DFT results

formula  case  functional  remark  activation energy Ea, referenced to the adsorbed state [eV]  TS energy relative to separated reactants [eV]  reverse barrier from the adsorbed products [eV]
LaF3(0001)  ligand transfer F* + SiHCl(CH3)2 → Cl* + SiHF(CH3)2, which hands Cl to a top La atom (originally bonded to 9 F), 1.33 nm² cell  RPBE//r2SCAN+rVV10  r2SCAN+rVV10 missed its lab check on barriers  0.80  1.16  0.28